DFT results

Formula, Method, Remark, Migration energy of the Zn–vacancy pair on Rh sites along [1-10] [eV], Migration energy of the Zn–vacancy pair on Rh sites along [33-2] [eV]
Zn diffusion along the Σ11 (113)[1-10] symmetric tilt grain boundary in fcc Rh, RPBE, the same calculation in r2SCAN missed its lab check, 0.87, 1.63